trigonal Ca2S5TeZn4 (space group P3, No. 143); r2SCAN meta-GGA; ρ 3.570 g cm⁻³; mean NN distance 2.418 Å; cell parameter a 7.215 Å; c 6.495 Å; average distance from the Ca site to its first coordination shell 2.664 Å
trigonal BaIrO6Pb (space group P312, No. 149); revTPSS; density of states N(E) averaged over approximately EF ± 0.2 eV 0.390 states/eV per atom; spin polarization ratio near the Fermi energy 53.81 %; maximum local spin moment 1.333 μB
monoclinic BiCa2HfO6 (space group P2_1/c, No. 14); r2SCAN meta-GGA (remark: doubtful: it includes the strain energy of another functional's geometry); ΔEf -2.8 eV atom⁻¹
Ru2Ir3Ag3 (space group Pmm2), on the lattice of Ru2Co3Ag3; HSE06 hybrid DFT; density of states N(E) averaged over approximately EF ± 0.2 eV 0.857 states/eV per atom
Ta2Mn3Co (space group R-3m); GGA-PBEsol; optical reflectance for 589 nm light 62.32 %; index of refraction at 589 nm 3.510; imaginary part of the refractive index at 589 nm 4.113; index of refraction at 193 nm 1.308; imaginary part of the refractive index at 193 nm 2.497
SrCu2O2 (space group I41/amd), +1.5% biaxial strain in the (110) plane, other dimensions held; r2SCAN meta-GGA; strain energy 4.120 meV atom⁻¹; average in-plane normal stress (+ tensile, − compressive) 3.191 GPa
MnHg3Se4 (space group P-43m), +0.5% biaxial strain in the (111) plane; HSEsol; maximum local spin moment 4.434 μB
Zr2VGe6 (space group C222); HSEsol; calculated band gap 0.0 eV
trigonal Ni3Pt2Si4 (space group P3m1, No. 156); mBEEF; average volume per atom 14 Å³ per atom
tetragonal AgPd2Sb (space group P4/mmm, No. 123); r2SCAN meta-GGA; lowest q = 0 optical phonon frequency ν_opt (minus sign if imaginary) -33.53 cm⁻¹
monoclinic CrInTe4 (space group P2/m, No. 10), [010] axis strained by -4.5%, remaining dimensions unchanged; HSE06 hybrid DFT; net spin moment 0.0 μB/atom
Mo3Fe2 (space group P4/mmm); SevenNet-l3i5 (machine-learned potential); bulk modulus B0 204 GPa
triclinic La4Ni3O10Pd (space group P-1, No. 2); r2SCAN meta-GGA; ΔEf -2.5 eV atom⁻¹
monoclinic BrH3NNa (space group P2_1, No. 4); MACE-MPA-0+D3(BJ) (machine-learned potential); GH 6.37 GPa; Young's modulus (Voigt–Reuss–Hill average) 17.10 GPa; Poisson's ratio (Hill) 0.342; longitudinal wave velocity of the polycrystalline aggregate 3.547 km/s; transverse elastic wave velocity in the polycrystal 1.740 km/s; θD from the mean sound velocity 232.0 K
trigonal Co4Fe2MnNi2 (space group P3m1, No. 156), same cell size and shape as MnFe2Co4Pd2; GGA-PBEsol (remark: doubtful); net spin moment 1.3 μB/atom
trigonal H6LiNa2Rh (space group P-3m1, No. 164); GGA-PBEsol; hole effective mass (harmonic mean over directions) 1.400 m0
trigonal AlBaCuF6 (space group P312, No. 149), 1.5 GPa; HSE06 hybrid DFT; calculated band gap 3.5 eV
monoclinic CoIr2PdY2 (space group C2/m, No. 12); PBEsol+DMFT (remark: not the ground state); calculated band gap 0.0 eV
monoclinic C5H5Br3GaN (space group P2_1/c, No. 14); rVV10; GH 3.97 GPa; Young's modulus (Voigt–Reuss–Hill average) 10.59 GPa; Poisson's ratio (Hill) 0.336
ScRhH6 (space group R-3m); HSE06 hybrid DFT (remark: doubtful: it includes the strain energy of another functional's geometry); ΔEf -0.3 eV atom⁻¹
tetragonal CoIr2Pt (space group P4mm, No. 99), FM configuration; r2SCAN meta-GGA; net spin moment 0.5 μB/atom
rhombohedral C3Hf3NV (space group R3m, No. 160); GGA-PBEsol; C33 502.5 GPa; C44 212.7 GPa; Poisson's ratio (Hill) 0.203; longitudinal wave velocity of the polycrystalline aggregate 6.692 km/s; transverse elastic wave velocity in the polycrystal 4.084 km/s; θD from the mean sound velocity 600.9 K
monoclinic Al2SSe2 (space group Cc, No. 9), under uniaxial strain of +1% in the [001] direction; HSE06 hybrid DFT; calculated smallest direct gap 3.695 eV; hole effective mass (harmonic mean over directions) 1.615 m0; strain energy 0.531 meV atom⁻¹; axial stress under uniaxial loading (tensile positive) 0.722 GPa
BaSrTi2O6 (space group Pmm2); HSE06 hybrid DFT; cell parameter a 3.915 Å; cell parameter along the b axis 5.608 Å; c 5.636 Å; ρ 5.590 g cm⁻³; mean NN distance 2.045 Å
trigonal Cr2InLuO8 (space group P-3m1, No. 164); MS-PBEl (remark: doubtful); hole effective mass (harmonic mean over directions) 2.863 m0
cubic ZrO2 (space group Fm-3m); r2SCAN meta-GGA; ρ 6.200 g cm⁻³; mean NN distance 2.205 Å; cell parameter a 5.092 Å; ⟨d⟩ from the Zr site to its 6 NNs 2.205 Å [experimental value: density 5.89 g/cm³ (cubic, single crystal, synthetic gem cubic zirconia), a = 5.1 Å (fluorite)]
tetragonal Al2CoFeIr2Zr2 (space group P-4m2, No. 115), same cell size and shape as Ti2FeIr2CoAl2; GGA-PBEsol; calculated band gap 0.0 eV
tetragonal AlFe2Ti (space group P4/mmm, No. 123); r2SCAN meta-GGA (remark: without LO-TO splitting); highest optical phonon frequency at Γ 329 cm⁻¹
orthorhombic AgHfPd6 (space group Cmmm, No. 65), Cmmm site ordering; PET-OMat-S (machine-learned potential); GH 53.31 GPa; Young's modulus (Voigt–Reuss–Hill average) 143.4 GPa; largest normal-mode wavenumber at the simulation cell's Brillouin-zone center 198.3 cm⁻¹; relative energy vs. P4/mmm ordering 14.74 meV atom⁻¹; Poisson's ratio (Hill) 0.345; longitudinal wave velocity of the polycrystalline aggregate 4.334 km/s
monoclinic BCdH5 (space group C2/c, No. 15); HSE06 hybrid DFT; ⟨d⟩ from the Cd site to its 2 NNs 1.836 Å
tetragonal ordered BaIn2.5Al1.5 (space group P-4m2, No. 115); DFT-LDA (remark: doubtful); density of states N(E) averaged over approximately EF ± 0.2 eV 0.310 states/eV per atom
orthorhombic CoMnNi14 (space group Amm2, No. 38), under uniaxial strain of -2.4% in the [010] direction; GGA-PBEsol; net spin moment 0.8 μB/atom